Simulation summary

TiBi₂SrO₆ (R3, No. 146)
functional: r2SCAN
formation energy per atom: -2.28 eV/atom